Simulation summary

Calculations on TaI₅ adsorbed on Si-terminated TaSi₂(101̄2) precovered with 7.9 Cl per nm² (surface cell area 1.53 nm²) with RPBE//rev-vdW-DF2 (remark: the same calculation in rev-vdW-DF2 missed its lab check on clean surfaces; the surface itself rearranges; the layer rearranges into a lower form than its reference; an adsorbed state may be short-lived; may include a further rebuilding of the surface; the clean surface was searched harder than the layer; it binds differently on the clean surface) yield a change in adsorption energy relative to the clean surface (positive = weaker binding) of 1.22 eV. With r2SCAN, we obtain for the O self-interstitial in MgO (charge +1, C2h symmetry, local vibrational mode: the only one, mainly a stretch of O-O) a fractional contribution of the defect's oxygen atom to the kinetic energy of the mode of 0.49, a fractional contribution to the kinetic energy of the mode from one oxygen atom located 1.36 Å from the defect oxygen of 0.49 and a tilt of the defect O atom's oscillation direction away from ⟨111⟩ of 11 degrees. Calculations on gaseous Cr(CO)4(SMe2)⁺ (doublet, cation of: tetracarbonyl(dimethyl sulfide)chromium) with r2SCAN-D4//ωB97X-D3(BJ) (remark: a ground state's spin is unsure) yield an electronic energy of the quartet relative to the doublet of 0.27 eV. Calculations on a defect pair of an Al substitutional on Si and a vanadium substitutional on Si in 4H-SiC [P6₃mc] (4H polytype, charge -1, spin 1/2, on the hexagonal site of Si and the quasi-cubic site of Si, about Cs symmetry, nucleus: Al with 4 C at 1.97 to 2.00 Å, part of the defect, 3.09 Å from the atom with the most spin) with HSE06 (remark: the isotropic part lacks core polarization) yield a smallest-magnitude principal value of the ²⁷Al hyperfine tensor of -0.60 MHz, a principal ²⁷Al hyperfine coupling of second-largest magnitude of -1.82 MHz and a ²⁷Al principal hyperfine constant A_ii (largest in magnitude) of -3.32 MHz. Calculations on the removal of one surface atom as H2O(g) on restructured pre-fluorinated monoclinic HfO₂(1̄11) carrying F, following adsorption of 4.6 HF molecules per nm² (1.31 nm² surface cell) with RPBE//r2SCAN+rVV10 (remark: not checked against measurements; a rebuilt layer, which a real surface needn't reach; an upper bound) yield a lowest-energy removal cost among the sites examined, any ligands taken off the surface of 0.41 eV. Calculations on a defect pair of an Al substitutional on Si and interstitial K in quartz (SiO₂) [P3₂21] (charge +1, spin 1/2, about C1 symmetry, nucleus: Si with 4 O at 1.59 to 1.67 Å, 1.67 Å from the atom with the most spin) with PBEsol on HSE06 geometries (remark: HSE06, which gave the structure, may spread the hole too far) yield a local spin population from Voronoi analysis of -0.004 electrons. With r2SCAN, we obtain for a Zn atom (neighbours O at 2.00, 2.01, 2.13 and 2.32 Å; H at 1.74 Å; nearest metal In at 3.11 Å; 1.74 Å from the defect) at an O vacancy with one H 3.3 Å away (charge -1; as H on metal; the missing O was bonded to 3 In and 1 Zn; the metals nearest to the vacant site are In at 1.8 Å, In at 1.9 Å, In at 2.0 Å, In at 3.4 Å and In at 3.5 Å) in amorphous oxide of In and Zn in the atomic ratio 2:1 (remark: such values missed their lab check; a learned potential made the glass; metals trap two of the electrons, and in HSE06 such forms are almost never as stable as charge +1) a ⁶⁷Zn quadrupole coupling C_Q (eQV_zz/h) of 12.2 MHz and a quadrupolar asymmetry parameter η_Q of 0.53. Calculations on the abstraction Rh(EtCp)(CO)2(g) + NH₂(g) → Rh(cyclo[C(CHCH₃)CHCHCHCH])(CO)₂(g) + NH₃(g) with ωB97X-D3(BJ) yield an entropy of the doublet transition state relative to the separated reactants at 298 K and 1 bar of -134.8 J/(mol K) and a ZPE contribution to ΔH‡ relative to the separated reactants on the doublet surface of -3.2 kJ/mol. With r2SCAN+rVV10, we obtain for benzene adsorbed on Si(111), with one H on each top Si atom (coverage 0.87 per nm², intact) (remark: not checked against measurements) an E_ads (negative for stable adsorption) of -0.31 eV. With HSE06, we obtain for oxygen vacancy near the a-HfO₂/a-In₂O₃ interface (at a depth of 5.4 Å in amorphous HfO₂ from interface 1, 2-fold coordinated by Hf) (remark: one site in one model; shallow levels aren't counted; a nearby site is lower; a lower state of another sort isn't counted; a lower structure may be missing) a lowest-formation-energy charge state across the whole amorphous In₂O₃ band gap of 2 e. With r2SCAN-D4//ωB97X-D3(BJ), we obtain for the gas-phase dissociation CoCp(CO)(thf) → Co(CO)(thf) + Cp (thf: tetrahydrofuran) (remark: not checked against measurements; a ground state's spin is unsure) a D_0 of 2.88 eV. With transition-state theory with Eckart tunneling on ωB97M-V//ωB97X-D3(BJ), we obtain for the metathesis reaction RhCl₃ + SiH(CH₃)₃ → RhHCl₂ + SiCl(CH₃)₃ in the gas phase (remark: not checked against measurements; in ωB97M-V at 300 °C it's limited by collisions, so only an upper bound; a ground state's spin is unsure; needs a change of spin, so may be far slower; overstated, as the saddle lies below the reactants) a log10 of the ratio of the singlet-path reaction rate to the collision rate at 100 °C in the high-pressure limit of 0.0, a log10 of the ratio of the singlet-path reaction rate to the collision rate at 200 °C in the high-pressure limit of 0.0, a log10 of the ratio of the singlet-path reaction rate to the collision rate at 300 °C in the high-pressure limit of 0.0 and a log10 of the ratio of the singlet-path reaction rate to the collision rate at 400 °C in the high-pressure limit of 0.0.